[r2SCAN] CdSb-type ZnSb, Te_Sb, 1 in 16: energy of substitution = 0.34 eV
[SevenNet-0 (machine-learned potential)] ordered Ga0.5Al0.5P0.375As0.625 in Pm, Sn_Ga (site 4 of 4), 1 in 8: energy of substitution = 0.69 eV
[PET-OMat-S (machine-learned potential)] ordered ScTe0.5Se0.5 in P3m1, S_Te (site 2 of 3), 1 in 9 (remark: doubtful: it includes the strain energy of another functional's geometry): energy of substitution = -1.41 eV
[SevenNet-0 (machine-learned potential)] GaAlN2 in Pmc21, Mg substituting for Al, 1 in 8: energy of substitution = 2.23 eV